Computed values

crystal; space group; functional; ΔE_hull [meV per atom]; E_coh [eV/atom]; D_calc [g/cm3]
C5H2S4; #19; r2SCAN+rVV10; 247; 4.86; 1.89